Simulation summary

Compound; Symmetry; System; Functional; Remark; Result
monoclinic Au5Cu2; C2/c, #15; (110) facet, thickness t = 8.9 Å; GGA-PBEsol; -; surface energy 1.20 J/m²
K2Cd3SnP4; Cm; (010) surface, 4.3 Å film; BEEF-vdW; -; CBM depth below vacuum 2.76 eV
monoclinic BeP2; P21/c, #14; -; LDA; -; computed band gap Eg 0.93 eV
orthorhombic Al6Co3PtRh2; Amm2, #38; -; HSE06; -; computed band gap Eg 0.00 eV
TaNb2W5; I4/mmm; neutral Nb vacancy, 32-atom cell; HSE06; -; DOS within ~0.4 eV of EF 0.509 states/eV per atom
InLa; -; (110) film, t ≈ 14 Å, outermost In atoms replaced with Ag; r²SCAN; -; DOS within ~0.2 eV of EF 0.624 states/eV per atom
orthorhombic AlCa2Si; Amm2, #38; (010) facet, thickness t = 19.9 Å; PBEsol+D3; -; work function φ 3.39 eV
tetragonal Pd2Sc3; P4/mbm, #127; (100) facet, thickness t = 10.9 Å; r²SCAN; -; DOS within ~0.2 eV of EF 1.029 states/eV per atom
monoclinic Hf2Sn2TaW3; Cm, #8; -; PET-OMat-S (machine-learned potential); -; mean atomic volume 19.3 Å³/atom
orthorhombic BrOTi; Pmmn, #59; chlorine incorporated on the bromine sublattice, on 1 of 8 sublattice sites; r2SCAN+D3(BJ); doubtful: the cells may differ in a second way, such as a distortion that only some of them made, so their differences needn't come from the stated change; substitution energy E_sub -0.61 eV
hexagonal BrIPb; P-62m, #189; -; GGA-PBEsol; -; mean atomic volume 31.0 Å³/atom
ZrCuGeAs; P4/nmm; Ag substituting for Cu, 1 in 8; HSE06; -; substitution energy E_sub 0.69 eV
LaYBC2; I4mm; (100) surface, 7.5 Å film; r²SCAN; doubtful: the cells may differ in a second way, such as a distortion that only some of them made, so their differences needn't come from the stated change; surface energy 1.40 J/m²
monoclinic Al4IIn4S7; Cm, #8; dopants far apart; optB86b-vdW; -; DOS within ~0.4 eV of EF 0.057 states/eV per atom
CaY2Cu6; P6/mmm; -; SG4; -; DOS within ~0.2 eV of EF 0.548 states/eV per atom
CsCl-type CoZr; -; neutral missing cobalt atom, supercell size: 32 atoms; r²SCAN; not the ground state; "DOS within ~0.4 eV of EF 0.622 states/eV per atom; near-EF spin polarization 53.83 %; net spin magnetisation per cell 13.66 Bohr magnetons; largest on-site spin moment 1.521 Bohr magnetons"